formula & space group & system & method & calculated minimum direct energy gap [eV] \\
\hline
hexagonal PbHSeBr & P63mc & - & r²SCANh & 3.692 \\
orthorhombic BeCdZnSe3 & Imm2 & -3.6% strain along the [010] axis, no transverse cell relaxation & GLLB-SC & 2.379 \\
rhombohedral BaTiF6 & R-3m & - & HSE06 hybrid DFT & 6.746 \\
C10O10Mn2 & C2/c & - & rVV10 & 2.669 \\